[Ru(C2O4)3]³⁻(aq) (octahedral, doublet, ligand bound by 6 carboxyl O; ligand, in any protonation state: oxalate) was studied in B3LYP-D4/C-PCM with no outer waters, where its Ru–O_carboxyl bond distance equals 2.049 Å.